Q: What does rev-vdW-DF2 give for monoclinic Sn₂PtLa₂ (C2/m) (remark: doubtful: it includes the strain energy of another functional's geometry)?
A: The ΔEf is -0.87 eV per atom.

Q: What does DFT-PBEsol give for rhombohedral Al₂In₄P₃Sb₂As (R3)?
A: The ΔEf is -0.16 eV per atom.

Task: estimate the DFT-PBEsol result for orthorhombic BaHOBr (Pnma).
Answer: ΔEf -2.11 eV per atom

Q: What does RPA@r²SCAN give for trigonal VSiGe (P3₂12)?
A: The ΔEf is -0.26 eV per atom.

Q: What does hybrid DFT (HSE06) give for monoclinic In₈SeS₃ (Cm)?
A: The ΔEf is -0.32 eV per atom.

Task: estimate the mBEEF result for monoclinic AuNaI₃ (C2/m) (remark: doubtful: it includes the strain energy of another functional's geometry).
Answer: ΔEf -0.72 eV per atom

Task: estimate the hybrid DFT (HSE06) result for ScZrTi2P2 (I4mm) (remark: doubtful: it includes the strain energy of another functional's geometry).
Answer: ΔEf -1.28 eV per atom

Q: What does DFT-PBEsol give for monoclinic HfIn₂SiO₇ (Cm)?
A: The ΔEf is -2.41 eV per atom.

Experiment gives RuO2 (P42/mnm) a formation enthalpy of -72.8 kcal/mol (298 K).
Task: estimate the TM result for monoclinic RuO₂ (C2/m) (remark: doubtful: it includes the strain energy of another functional's geometry).
Answer: ΔEf -0.98 eV per atom

Q: What does MS0 give for monoclinic Zn₄Cd₂STe₂Se₃ (Cm) (remark: doubtful: it includes the strain energy of another functional's geometry)?
A: The ΔEf is -0.58 eV per atom.

Q: What does hybrid DFT (HSE06) give for hexagonal BeNaP (P6̄m2)?
A: The ΔEf is -0.51 eV per atom.

Q: What does r²SCAN+SOC give for MgPd4Zn3 (P4/mmm)?
A: The ΔEf is -0.63 eV per atom.

Q: What does DFT-PBEsol give for orthorhombic Ni₃Rb₂S₄ (Fmmm)?
A: The ΔEf is -0.78 eV per atom.

Q: What does DFT (r2SCAN) give for a 2D form of trigonal SiTe (P3̄m1) (1 layer) (remark: doubtful: it includes the strain energy of another functional's geometry)?
A: The ΔEf is 0.08 eV per atom.

Q: What does DFT (r2SCAN) give for trigonal CuYS₂ (P3m1)?
A: The ΔEf is -1.62 eV per atom.

Task: estimate the DFT (r2SCAN) result for cubic GaCoRuZr (F4̄3m).
Answer: ΔEf -0.51 eV per atom